First-principles data

Formula  Space group  Method  Remark  Result
W$_6$AgSe$_8$  R$\bar{3}$  DFT-PBEsol  -  elastic stiffness coefficient c$_{33}$ 201.8 GPa; elastic stiffness coefficient c$_{44}$ 33.55 GPa; polycrystalline Poisson's ratio ν (Hill average) 0.332; longitudinal wave speed c$_L$ in a polycrystal 3.302 km s⁻¹; polycrystalline shear wave velocity 1.658 km s⁻¹; Θ$_D$ (elastic) 204.5 K
CrPt$_4$NiP  P4/mmm  r2SCAN+rVV10  doubtful: it includes the strain energy of another functional's geometry  E$_f$ -0.35 eV per atom